4H-silicon carbide, Pd substituting for Si (Pd_Si), Si(h) site, total magnetization 1 μ_B (q = +1) and 2 μ_B (q = 0)
functional: HISS
ΔQ (+1/0): 0.81 amu^½ Å
maximum displacement of any atom between the q = +1 and q = 0 geometries: 0.08 Å

monoclinic hafnium oxide, Br substituting for O (Br_O), O site, CN = 3 (Hf), d_avg = 2.08 Å, M = 1 μB (q = +4), 0 μB (q = +3)
functional: DD-r²SCAN
remark: it has rearranged away from the named sites; one charge is never the lowest (negative U)
ΔQ (+4/+3): 3.81 amu^½ Å
maximum displacement of any atom between the q = +4 and q = +3 geometries: 0.19 Å

diamond cubic silicon, H–C defect pair (H_i–C_i), total spin moment of 1 μB in the 0 charge state and 0 μB in the -1 charge state
functional: HISS
ΔQ (0/-1): 2.43 amu^½ Å
maximum displacement of any atom between the q = 0 and q = -1 geometries: 0.34 Å

β-Si3N4 (space group P63/m), Cr on Si's site, net spin 1 μB at charge +1 and 2 μB at charge 0
functional: DD-r²SCAN
ΔQ (+1/0): 0.80 amu^½ Å
maximum displacement of any atom between the q = +1 and q = 0 geometries: 0.07 Å

wurtzite GaN (space group P63mc), In on Ga's site next to a vacancy of N, net spin 0 μB at charge +1 and 1 μB at charge 0
functional: HSE06
ΔQ (+1/0): 2.62 amu^½ Å
maximum displacement of any atom between the q = +1 and q = 0 geometries: 0.14 Å

alpha-quartz SiO2 (space group P3221), Cr on Si's site, net spin 2 μB at charge 0 and 3 μB at charge -1
functional: HISS
ΔQ (0/-1): 4.01 amu^½ Å
maximum displacement of any atom between the q = 0 and q = -1 geometries: 0.36 Å